Simulation summary

* gaseous IrCl3, name: iridium trichloride: binary-encounter-Bethe (BEB) theory on Hartree-Fock orbitals with an ωB97M-V threshold (remark: not checked against measurements; Hartree-Fock's electronic state may differ from DFT's) Maxwellian electron-impact ionization rate coefficient at T$_e$ = 2 eV 1.9e-16 m³/s, Maxwellian electron-impact ionization rate coefficient at T$_e$ = 3 eV 2e-15 m³/s, Maxwellian electron-impact ionization rate coefficient at T$_e$ = 5 eV 1.5e-14 m³/s, Maxwellian electron-impact ionization rate coefficient at T$_e$ = 10 eV 8.7e-14 m³/s
* the gas-phase dissociation Ta(NtBu)(NMe2)2⁺ → Ta(NtBu)(NMe2) + NMe2⁺: ωB97M-V//ωB97X-D3(BJ) (remark: not checked against measurements; a ground state's spin is unsure; the ion is taken intact, though it has a lower isomer) E$_{diss}$ at 0 K 6.81 eV
* SrTiO$_3$ in non-crystalline form, reaction Sr-O + H2O → Sr-OH + H-O of one molecule with one Sr-O bond, one site picked for a low TS, d(Sr–O) = 2.76 Å, CN(attacked Sr) = 7 O, CN(leaving O) = 2 Ti + 2 Sr, angles to the bond at O = 93°, 95°, 135°: transition-state theory on r2SCAN+rVV10 (remark: not checked against measurements; a learned potential made the glass; other bonds change too; may be several orders of magnitude too high; the search is unsure in glasses with a metal; the attacked bond doesn't fully break; no tunnelling or back reaction) common logarithm of the rate constant in s⁻¹ at T = 25 °C, given a molecule neighboring the bond 10.7, log₁₀ of the pseudo-first-order rate constant per bond in s⁻¹, in equilibrium with gas at 1 bar and 25 °C 10.7
* Si dangling bond (three O back bonds) near the SiO$_2$/Si(001) interface (model 2), 2.6 Å into the amorphous SiO2 from interface 1, total charge 0, reaction: Si-H + NH3 → Si-NH2 + H2: RPBE (remark: one path at one site in one model; not checked against measurements) activation barrier in the forward direction 2.39 eV, reverse barrier 2.28 eV, energy change of the reaction (products minus reactants) 0.12 eV
* clean Ru(0001), C atom (in C8H10ORu; bonded to H, 2 C and Ru; one of 5 alike) of reacted RuCpEt(CO)2 (split into C8H10ORu (on Ru) and CO (on Ru)), areal coverage of 0.99 per square nanometer: PBEsol ΔSCF on r2SCAN+rVV10 geometries (remark: not checked against measurements; other products may be lower; a charge-transfer final state, so the main line may lie higher) core-level C 1s binding-energy shift (relative to C bonded to H, 2 C and Ru in gaseous RuCpEt(CO)2, after adding the adsorbate-free surface's work function) -0.92 eV
* amorphous InGaZnO4 with 6.9 OH per nm², reaction O-H* + SiH3(NiPr2) → O-SiH3* + HNiPr2 (first ligand exchange), 1.16 nm² cell: HSE06-D3(BJ)//r2SCAN+rVV10 (remark: r2SCAN+rVV10 missed its lab check on barriers; a higher saddle may lie on the way; one patch of a glass that a learned potential made) forward reaction barrier from the adsorbed state 0.65 eV, E$_{TS}$ relative to separated reactants -0.34 eV, overall activation energy, largest rise from any state to a later one, with desorption included 0.65 eV
* HCOOH on 1 ML CH$_3$-capped Si(111) (one CH$_3$ atop each top Si), coverage 0.87 × 10¹⁴ cm⁻², molecular state: r2SCAN+rVV10 E$_{def}$,surf 0.01 eV, adsorbate contribution to the deformation energy 0.00 eV, interaction energy between the distorted adsorbate and distorted surface -0.24 eV, nonlocal vdW term of the adsorption energy -0.10 eV, zero-point energy change upon adsorption (ΔZPE) 0.02 eV, maximum harmonic frequency of the adsorbate 3592 cm⁻¹
* H/W(110) with 3.5 H atoms nm⁻² adsorbed on the originally clean surface, removal of one surface atom as W(g), simulation cell with a 0.85 nm² cross-section parallel to the surface: rev-vdW-DF2//r2SCAN+rVV10 (remark: not checked against measurements; an upper bound) energy of removal at the most favourable site found, using surface ligands where any are needed 10.48 eV
* α-Al$_2$O$_3$, Ga at the Al position (Ga$_\text{Al}$), off-centre Ga configuration, q = -2, n$_{def}$ = 1 × 10^20 cm^-3, phonon–electron scattering omitted: PBEsol (partly with r2SCAN force constants) + T-matrix and Boltzmann transport (remark: the same calculation in r2SCAN missed its lab check on dopants that give free carriers) mean phonon-defect scattering rate at 2 THz (mass perturbation only) 0.24 ns⁻¹, mean phonon-defect scattering rate at 3 THz (mass perturbation only) 1.6 ns⁻¹, mean phonon-defect scattering rate at 4 THz (mass perturbation only) 8.2 ns⁻¹, mean phonon-defect scattering rate at 6 THz (mass perturbation only) 130 ns⁻¹, mean phonon-defect scattering rate at 8 THz (mass perturbation only) 77 ns⁻¹, mean phonon-defect scattering rate at 12 THz (mass perturbation only) 35 ns⁻¹
* MgO, C at the O position (C$_\text{O}$), charge +3, spin 1/2, about Cs symmetry, nucleus: Mg with 5 O at 1.96 to 2.15 Å and 1 C at 2.19 Å, 2.19 Å from the atom with the most spin, mean of 2 alike: DD-PBE0 on HSE06 geometries (remark: this charge is never the stable one) Voronoi spin population of the atom 0.011 electrons
* hydroxylated m-ZrO$_2$($\bar{1}$11) slab with 4.5 bridge-bonded OH per nm² of surface, C atom (in C11H24HfN3; bonded to 3 H and N; one of 6 alike) of reacted HfCp(NMe2)3 (turned into C11H24HfN3 (with H from the slab, on O)), areal coverage of 0.75 per square nanometer: PBEsol ΔSCF on r2SCAN+rVV10 geometries (remark: its lab check passed, but had no case like this; other products may be lower) binding energy E$_b$ of the carbon 1s level with respect to the vacuum level of the surface without adsorbates (calibrated to one measured line) 290.00 eV
* Al(CH$_2$CHCH$_2$)(C$_2$H$_5$)$_2$(ads) → Al(CH$_2$CHCH$_2$)(C$_2$H$_5$)(ads) + C$_2$H$_5$(ads) on mixed-terminated (Al/Ni) NiAl(110): rev-vdW-DF2 (remark: this method missed its lab check) reaction barrier measured from the adsorbed reactant 0.37 eV, saddle-point energy with respect to the gaseous reactant -1.11 eV